Calculated properties

crystal	case	functional	remark	log10 of the ratio of the uptake rate on W(110) to that on SiO$_2$ at 250 °C
bare W(110) surface relative to amorphous SiO$_2$ with 4.1 OH nm⁻²	initial uptake of dichlorobis(cyclopentadienyl)hafnium after the inhibitor aniline (100 Pa; a layer with a one-molecule gap in each cell wherever it stays), gas-phase precursor at a pressure of 10 Pa	transition-state theory on r²SCAN+rVV10 (no better than guessing on published processes)	this method missed its lab check on sticking probabilities; first steps on ideal surfaces, not a film's selectivity; one patch of a glass that a learned potential made; the reference surface relaxed to a lower form; the slab has a lower form; this approach missed its lab check on selectivity; uptake on SiO2 may be too low; uptake on W(110) may be too high	3.0